Simulation summary

| crystal | space group | functional | enthalpy of formation [eV/atom] |
|---|---|---|---|
| Y4AlSe2S | P2/m | r²SCAN | -1.66 |